ZrGeO4 (zirconium germanate) in I4_1/amd, No. 141, (110) surface plane, 9.5-Å-thick slab; PBEsol; electron affinity χ 4.18 eV
Mg2C3 (magnesium sesquicarbide) in C2/m, No. 12, (100) surface plane, 18.6-Å-thick slab; HSE06; electron affinity χ 2.83 eV
TiS3 (titanium trisulfide), neutral S antisite on the Ti site (S_Ti) in a sheet, periodic cell with 32 atoms; rev-vdW-DF2 (remark: doubtful); electron affinity χ 5.11 eV
cubic zinc peroxide(001) surface, 9.8-Å-thick slab; HSE06; electron affinity χ 2.21 eV
Ag2AlBO4(100) surface in I-4, No. 82, 12.0-Å-thick slab; r2SCAN+rVV10; electron affinity χ 4.49 eV
Ca2AgAuAs2(11-20) surface in P-6m2, No. 187, 8.8-Å-thick slab; rev-vdW-DF2; electron affinity χ 3.90 eV
AgCd2AlSe4(100) surface in I-42m, No. 121, 12.0-Å-thick slab; LDA; electron affinity χ 5.17 eV
KAg3Te2 in C2/m, (110) surface, 4.3 Å film; MS-B86bl; electron affinity χ 2.33 eV
Al3B2As5(100) surface in Imm2, No. 44, 7.4-Å-thick slab; LDA; electron affinity χ 4.94 eV
KTlO2(11-20) surface in R-3m, No. 166, 5.2-Å-thick slab; HISS; electron affinity χ 2.38 eV
AgHg2AlS4(100) surface in I-42m, No. 121, 8.6-Å-thick slab; HSE06; electron affinity χ 4.46 eV
CaYAgS3(100) surface in P2_1/m, No. 11, 7.3-Å-thick slab; HSE06; electron affinity χ 3.83 eV